First-principles data

compound	space group	case	functional	DOS near EF (about ±0.2 eV) [states/eV per atom]
HfMoN2	P-6m2	(11-20) surface, 8.9 Å film	DFT-PBE	0.617
PdPtGe2	P21/m, monoclinic	-	DFT-PBE	0.259